TaWSSe3 (P3m1), +0.75% biaxial strain in the (0001) plane
functional: DFT (LDA)
density of states within about 0.2 eV of the Fermi level: 0.445 states/eV per atom

Cu-Al compound CuAl (P6̄m2), ε = -2.25% along [0001], all other strain components zero
functional: DFT (LDA)
density of states within about 0.2 eV of the Fermi level: 0.225 states/eV per atom
mean Fermi velocity: 8.497 10⁵ m/s
energy relative to the unstrained cell: 6.103 meV/atom
uniaxial stress, positive in tension: -7.021 GPa